Computed values

r2SCAN+rVV10 with HSE06 band edges run on film of cubic BeS(110) on rock-salt TbN(100), coincidence cell 2 (remark: 4f levels left out) finished: valence band offset (film relative to the substrate) = -1.18 eV, conduction band offset (film relative to the substrate) = 2.17 eV
r2SCAN run on rhombohedral Ta3CoB5 (#155) finished: crystal density = 12.30 g/cc, signed distance to the hull of all other phases (positive above) = 70 meV per atom, E_coh = 7.27 eV per atom, DOS at the Fermi level = 0.24 per eV per atom
r2SCAN run on Sc4VMo7B8C4 (Amm2) finished: cell volume per atom = 11 Å³ per atom
r2SCAN+rVV10 run on P63/mmc Ru(0001) on P42/mnm TiO2(101) (remark: this method failed a lab check: work of separation) finished: work of interfacial separation = 1.89 J/m²
r2SCAN+rVV10 run on Pnnm NiSb2(110) on Pnma MoO3(100) finished: closest atomic contact across the interface = 1.95 Å, interface dipole barrier = -1.87 eV
r2SCAN+rVV10 run on tetragonal SnO2(100) on top of orthorhombic Bi2S3(100) finished: work of interfacial separation = 0.412 J/m², closest atomic contact across the interface = 2.47 Å, interface dipole barrier = 1.22 eV
r2SCAN+rVV10 run on cubic LiCl(100) on top of cubic In2O3(100) finished: work of interfacial separation = 0.776 J/m², closest atomic contact across the interface = 1.80 Å, interface dipole barrier = -0.519 eV
r2SCAN+rVV10 with HSE06 band edges run on fcc Cu(100) on top of rock-salt MgO(100), coincidence cell 2 (remark: this method failed a lab check: a barrier's change between two metals on one substrate) finished: electron injection barrier = 3.40 eV, hole injection barrier = 3.29 eV